formula; case; method; remark; result
In-Ga-Zn oxide (amorphous, 2:1:2 metal atomic ratio); "O atom (bonded to 2 In and 2 Zn; 3.71 Å from the defect) at an O vacancy holding one H (charge -1; as H on metal; the missing O was bonded to 1 Ga and 3 Zn; nearest metals Zn at 1.7 Å, Ga at 2.1 Å, Zn at 2.5 Å, Zn at 2.8 Å and In at 2.8 Å)"; HSE06 on r2SCAN geometries; "such values missed their lab check; a learned potential made the glass; it may ionize in a larger cell; metals trap two of the electrons, and in HSE06 such forms are almost never as stable as charge +1"; ¹⁷O QCC (C_Q) 1.31 MHz
amorphous gallium zinc oxide with an atomic Ga:Zn ratio of 1:1; "O atom (bonded to 1 Ga and 2 Zn; 3.56 Å from the defect) at interstitial H (charge +1; as a hydroxyl; nearest metals Zn at 2.4 Å, Zn at 2.5 Å, Zn at 2.5 Å, Ga at 3.0 Å and Zn at 3.0 Å)"; r2SCAN meta-GGA; "such values missed their lab check; a learned potential made the glass"; "¹⁷O QCC (C_Q) 3.46 MHz; EFG tensor asymmetry 0.77"